First-principles data

Q: What does GGA-PBEsol give for Si2 Ta1 Ti3 Zn2 (space group #63)?
A: The density is 7.264 g/cm³, the mean distance to the nearest neighbour is 2.630 Å, the lattice constant a is 11.03 Å, the lattice constant b is 7.749 Å and the lattice constant c is 5.473 Å.

Task: estimate the GGA-PBEsol result for Al1 Ga1 O3 (space group #167).
Answer: density 5.207 g/cm³, mean distance to the nearest neighbour 1.843 Å, lattice constant a 4.952 Å, lattice constant c 13.04 Å and mean distance from the Ga site to its 12 nearest neighbours 2.562 Å

Task: estimate the r²SCAN result for Sc3AlN4 (space group Cm).
Answer: density 3.590 g/cm³, mean distance to the nearest neighbour 2.050 Å, lattice constant a 10.90 Å, lattice constant b 3.587 Å, lattice constant c 6.333 Å and β of the conventional cell 125.5 °

Task: estimate the GGA-PBEsol result for Al2 Co1 Ni1 (space group #156).
Answer: density 5.669 g/cm³, mean distance to the nearest neighbour 2.417 Å, lattice constant a 2.697 Å, lattice constant c 23.94 Å and mean distance from the Ni site to its 12 nearest neighbours 2.574 Å

Q: What does GGA-PBE give for Ag2 Sr1 Te4 Zr1 (space group #35)?
A: The density is 5.724 g/cm³, the mean distance to the nearest neighbour is 2.840 Å, the lattice constant a is 9.008 Å, the lattice constant b is 10.31 Å, the lattice constant c is 5.654 Å and the mean distance from the Sr site to its 10 nearest neighbours is 3.484 Å.

Task: estimate the r²SCAN result for Ga2Al2N3Sb (space group Pm).
Answer: density 4.990 g/cm³, mean distance to the nearest neighbour 2.002 Å, lattice constant a 4.516 Å, lattice constant b 3.195 Å, lattice constant c 8.240 Å and β of the conventional cell 91.38 °

Q: What does GGA-PBEsol give for Ag1 Hg1 I2 (space group #156)?
A: The density is 6.165 g/cm³, the mean distance to the nearest neighbour is 2.847 Å, the lattice constant a is 4.555 Å, the lattice constant c is 8.430 Å and the mean distance from the Hg site to its 4 nearest neighbours is 3.092 Å.

Task: estimate the GGA-PBEsol result for In2GaAlSe6 (space group P-6m2).
Answer: density 5.460 g/cm³, mean distance to the nearest neighbour 2.567 Å, lattice constant a 4.173 Å, lattice constant c 16.14 Å and mean distance from the Se site to its first shell of neighbours 2.604 Å